Compound & Case & Theory & Remark & Intensity-weighted average harmonic wavenumber [cm⁻¹] \\
\hline
Si(111), with one H on each top Si atom & band of the scissor of CH2 bonded to C and N (mixed with the antisymmetric deformation of CH3 bonded to C; 2 modes per cell) at the reacting site after the step Si-H* + Hf(NEtMe)4 → Si-Hf(NEtMe)3* + HNEtMe, 1.2 nm² cell & r2SCAN+rVV10 & the product may have lower forms & 1491 \\
SiO2(101) (α-cristobalite, 4.9 single silanols/nm²) & band of the O-H stretch of weakly hydrogen-bonded OH bonded to Si (4 modes per cell), 1.6 nm² supercell & DFT-PBEsol & such values missed their lab check in r2SCAN+rVV10 & 3490 \\